Simulation summary

Calculations on orthorhombic GaPtLa (Pnma, No. 62) (r2SCAN structure, axes b < a < c) with LAK + Boltzmann transport with a constant mean free path (remark: not checked against measurements) yield a transverse orbital magnetoresistance Δρ/ρ (averaged over three axes, with field times mean free path at 100 T nm) of 3.1 %, a transverse orbital magnetoresistance Δρ/ρ (averaged over three axes, with field times mean free path at 1000 T nm) of 74 %, a longitudinal orbital magnetoresistance Δρ/ρ (averaged over three axes, with field times mean free path at 100 T nm) of 1.9 % and a longitudinal orbital magnetoresistance Δρ/ρ (averaged over three axes, with field times mean free path at 1000 T nm) of 33 %.
Calculations on rhombohedral platinum cobaltate (R-3m, No. 166) (r2SCAN structure) with r2SCAN + Boltzmann transport with a constant mean free path (remark: not checked against measurements) yield a transverse orbital magnetoresistance Δρ/ρ (averaged over three axes, with field times mean free path at 100 T nm) of 0.27 %, a transverse orbital magnetoresistance Δρ/ρ (averaged over three axes, with field times mean free path at 1000 T nm) of 15 %, a longitudinal orbital magnetoresistance Δρ/ρ (averaged over three axes, with field times mean free path at 100 T nm) of 0.028 % and a longitudinal orbital magnetoresistance Δρ/ρ (averaged over three axes, with field times mean free path at 1000 T nm) of 0.53 %.
Calculations on B1 zirconium carbide (r2SCAN structure) with HSE06 + Boltzmann transport with a constant mean free path (remark: not checked against measurements) yield a transverse orbital magnetoresistance Δρ/ρ (averaged over three axes, with field times mean free path at 100 T nm) of 1.4 %, a transverse orbital magnetoresistance Δρ/ρ (averaged over three axes, with field times mean free path at 1000 T nm) of 65 %, a longitudinal orbital magnetoresistance Δρ/ρ (averaged over three axes, with field times mean free path at 100 T nm) of 0.10 % and a longitudinal orbital magnetoresistance Δρ/ρ (averaged over three axes, with field times mean free path at 1000 T nm) of 1.8 %.
With PBEsol + Boltzmann transport with a constant mean free path, we obtain for Zr2Ni2In (P4/mbm) (r2SCAN structure) (remark: not checked against measurements) a transverse orbital magnetoresistance Δρ/ρ (averaged over three axes, with field times mean free path at 100 T nm) of 1.4 %, a transverse orbital magnetoresistance Δρ/ρ (averaged over three axes, with field times mean free path at 1000 T nm) of 34 %, a longitudinal orbital magnetoresistance Δρ/ρ (averaged over three axes, with field times mean free path at 100 T nm) of 0.86 % and a longitudinal orbital magnetoresistance Δρ/ρ (averaged over three axes, with field times mean free path at 1000 T nm) of 22 %.
Calculations on marcasite-type copper diselenide (r2SCAN structure, axes c < a < b) with r2SCAN + spin-orbit coupling + Boltzmann transport with a constant mean free path (remark: not checked against measurements) yield a transverse orbital magnetoresistance Δρ/ρ (averaged over three axes, with field times mean free path at 100 T nm) of 0.62 %, a transverse orbital magnetoresistance Δρ/ρ (averaged over three axes, with field times mean free path at 1000 T nm) of 18 %, a longitudinal orbital magnetoresistance Δρ/ρ (averaged over three axes, with field times mean free path at 100 T nm) of 0.20 % and a longitudinal orbital magnetoresistance Δρ/ρ (averaged over three axes, with field times mean free path at 1000 T nm) of 6.8 %.
Calculations on monoclinic Mo2As3 (C2/m, No. 12) (r2SCAN structure, axes b < c < a) with PBEsol + Boltzmann transport with a constant mean free path (remark: not checked against measurements) yield a transverse orbital magnetoresistance Δρ/ρ (averaged over three axes, with field times mean free path at 100 T nm) of 2.4 %, a transverse orbital magnetoresistance Δρ/ρ (averaged over three axes, with field times mean free path at 1000 T nm) of 73 %, a longitudinal orbital magnetoresistance Δρ/ρ (averaged over three axes, with field times mean free path at 100 T nm) of 1.1 % and a longitudinal orbital magnetoresistance Δρ/ρ (averaged over three axes, with field times mean free path at 1000 T nm) of 25 %.
With r2SCAN + spin-orbit coupling + Boltzmann transport with a constant mean free path, we obtain for tetragonal Pd2YO4 (I41/a, No. 88) (r2SCAN structure) (remark: not checked against measurements) a transverse orbital magnetoresistance Δρ/ρ (averaged over three axes, with field times mean free path at 100 T nm) of 0.71 %, a transverse orbital magnetoresistance Δρ/ρ (averaged over three axes, with field times mean free path at 1000 T nm) of 27 %, a longitudinal orbital magnetoresistance Δρ/ρ (averaged over three axes, with field times mean free path at 100 T nm) of 0.54 % and a longitudinal orbital magnetoresistance Δρ/ρ (averaged over three axes, with field times mean free path at 1000 T nm) of 16 %.
With r2SCAN + Boltzmann transport with a constant mean free path, we obtain for TaPd (P4/nmm) (r2SCAN structure) (remark: not checked against measurements) a transverse orbital magnetoresistance Δρ/ρ (averaged over three axes, with field times mean free path at 100 T nm) of 0.66 %, a transverse orbital magnetoresistance Δρ/ρ (averaged over three axes, with field times mean free path at 1000 T nm) of 26 %, a longitudinal orbital magnetoresistance Δρ/ρ (averaged over three axes, with field times mean free path at 100 T nm) of 0.23 % and a longitudinal orbital magnetoresistance Δρ/ρ (averaged over three axes, with field times mean free path at 1000 T nm) of 10 %.
Calculations on Ca5Pd2 (C2/c) (r2SCAN structure, axes b < c < a) with LAK + Boltzmann transport with a constant mean free path (remark: not checked against measurements) yield a transverse orbital magnetoresistance Δρ/ρ (averaged over three axes, with field times mean free path at 100 T nm) of 5.0 %, a transverse orbital magnetoresistance Δρ/ρ (averaged over three axes, with field times mean free path at 1000 T nm) of 100 %, a longitudinal orbital magnetoresistance Δρ/ρ (averaged over three axes, with field times mean free path at 100 T nm) of 2.9 % and a longitudinal orbital magnetoresistance Δρ/ρ (averaged over three axes, with field times mean free path at 1000 T nm) of 49 %.
With HSE06 + Boltzmann transport with a constant mean free path, we obtain for orthorhombic Al3Hf2 (Fdd2, No. 43) (r2SCAN structure, axes c < a < b) (remark: not checked against measurements) a transverse orbital magnetoresistance Δρ/ρ (averaged over three axes, with field times mean free path at 100 T nm) of 1.6 %, a transverse orbital magnetoresistance Δρ/ρ (averaged over three axes, with field times mean free path at 1000 T nm) of 43 %, a longitudinal orbital magnetoresistance Δρ/ρ (averaged over three axes, with field times mean free path at 100 T nm) of 0.55 % and a longitudinal orbital magnetoresistance Δρ/ρ (averaged over three axes, with field times mean free path at 1000 T nm) of 16 %.
With PBEsol + Boltzmann transport with a constant mean free path, we obtain for cubic Rh3Hf (Pm-3m, No. 221) (r2SCAN structure) (remark: not checked against measurements) a transverse orbital magnetoresistance Δρ/ρ (averaged over three axes, with field times mean free path at 100 T nm) of 0.53 %, a transverse orbital magnetoresistance Δρ/ρ (averaged over three axes, with field times mean free path at 1000 T nm) of 20 %, a longitudinal orbital magnetoresistance Δρ/ρ (averaged over three axes, with field times mean free path at 100 T nm) of 0.20 % and a longitudinal orbital magnetoresistance Δρ/ρ (averaged over three axes, with field times mean free path at 1000 T nm) of 4.0 %.
With HSE06 + Boltzmann transport with a constant mean free path, we obtain for YPdGe (Imm2) (r2SCAN structure, axes a < c < b) (remark: not checked against measurements) a transverse orbital magnetoresistance Δρ/ρ (averaged over three axes, with field times mean free path at 100 T nm) of 3.5 %, a transverse orbital magnetoresistance Δρ/ρ (averaged over three axes, with field times mean free path at 1000 T nm) of 93 %, a longitudinal orbital magnetoresistance Δρ/ρ (averaged over three axes, with field times mean free path at 100 T nm) of 1.2 % and a longitudinal orbital magnetoresistance Δρ/ρ (averaged over three axes, with field times mean free path at 1000 T nm) of 21 %.